Simulation summary

Formula & Symmetry & System & Method & Remark & Result \\
\hline
CaMn$_2$Sn$_2$ & I4/mmm & at the lattice parameters of BaMn$_2$Sn$_2$ & GGA-PBEsol & - & net moment 0.00 μB per atom \\
PbCdSe$_2$ & Pmc2$_1$ & - & OFR2 & - & volume 31.8 Å³ per atom \\
KBaP & F-43m & - & r2SCAN+D3(BJ) & - & static permittivity 9.7 \\
HfSeS & P3m1 & superlattice period 3 + 3 & CAM-B3LYP & doubtful: differences from other cells or methods may come from unequal k-meshes, smearings or other settings & computed band gap 3.70 eV \\
ScPt2Cd & I-4m2 & - & AM05 & - & volume 16.6 Å³ per atom \\
CV$_2$ & P-3m1 & +3% strain applied along the [0001] axis & DFT-LDA & doubtful & mean Fermi velocity 1.990 10⁵ m/s \\
Ca$_3$Te$_2$Se & Immm & - & r²SCAN & without LO-TO splitting & top optical phonon 196 cm⁻¹ \\
InAl3P2Sb2 & R3m & +1.5% biaxial strain in the (0001) plane & PET-OMat-S (machine-learned potential) & - & lowest optical phonon at the zone centre (negative if imaginary) 41.40 cm⁻¹ \\
In$_2$GaN$_3$ & P3m1 & - & HSE & - & volume 14.1 Å³ per atom \\
Na$_2$MoO$_2$Se$_2$ & C2/c & - & SevenNet-l3i5 (machine-learned potential) & doubtful: it relaxed to a cell whose proportions differ from the given one's by over 8% & shear modulus (Hill average) 6.34 GPa; Young's modulus (Hill average) 17.29 GPa; Poisson's ratio (Hill average) 0.363; longitudinal speed of sound in a polycrystal 3.025 km/s; transverse speed of sound in a polycrystal 1.402 km/s; elastic Debye temperature 162.1 K \\
1T-HfSe2 & P-3m1 & +3.6% shear strain between [1-100] and [11-20] & rev-vdW-DF2 & - & energy relative to the unstrained cell 4.786 meV/atom; shear stress 1.716 GPa \\
MgSc3Pd2 & P4/mmm & - & HSE & - & bulk modulus 79 GPa \\
Cd$_5$MgSTe$_5$ & P3m1 & - & PET-OMat-S (machine-learned potential) & - & bulk modulus 36 GPa \\
Sr$_2$Bi$_2$O$_2$Te$_3$ & C2/m & - & r²SCAN & - & volume 28.6 Å³ per atom \\
AlVO$_4$ & F-43m & - & DFT-LDA & - & energy of formation -2.80 eV per atom \\
ordered ZnS$_{0.5}$Te$_{0.5}$ & P3m1 & -1.5% strain applied along the [0001] axis & DFT-LDA & - & energy relative to the unstrained cell 1.699 meV/atom; uniaxial stress, positive in tension -1.553 GPa \\